First-principles data

gas-phase reaction AlMe2Cl(CO) → AlMe2Cl + CO by PBE0-D3(BJ) (remark: this method missed its lab check) => bond dissociation energy at 298 K (as an enthalpy) 37.5 kJ mol⁻¹, reaction entropy at 298 K and 1 bar 138 J/(mol K)
wurtzite AlN, nitrogen monovacancy paired with carbon substituting for nitrogen, charge +1, spin 1/2, about Cs symmetry, nucleus: N with 4 Al at 1.89 to 1.92 Å, 3.7 Å from the atom with the most spin by DD-PBE0 on HSE06 geometries => ¹⁴N isotropic hyperfine coupling constant 6.13 MHz, ¹⁴N dipolar HFCC A_dip (A∥ = A_iso + 2A_dip) 1.72 MHz, ¹⁴N nuclear quadrupole coupling constant 0.62 MHz, net spin within the atom's Voronoi cell 0.033 electrons
amorphous Ta2O5 with 4.7 OH per nm², Hf(NO3)4 adsorbed, 1.27 nm² cell, gas at 10 Pa by transition-state theory on HSE06-D3(BJ)//r2SCAN+rVV10 (remark: not checked against measurements; one patch of a glass that a learned potential made; the slab has a lower form) => log10 of the fractional coverage of physisorbed or chemisorbed intact molecules in equilibrium with the gas at 250 °C, not counting reactions 0.0
unimolecular decomposition of TaFCl2(g) to TaCl2(g) and F(g) by PBE0-D3(BJ)//ωB97X-D3(BJ) (remark: not checked against measurements; a ground state's spin is unsure) => bond dissociation energy at 0 K 6.24 eV